When Mg at the Σ3 (112)[1-10] symmetric tilt grain boundary in fcc Rh (substituting for Rh 0.5 Å from the boundary plane, one solute atom per 0.71 nm²) is calculated with r2SCAN (remark: this method missed its lab check), the dopant or impurity segregation energy, bulk Rh substitutional site as zero (negative if trapped) is -0.04 eV.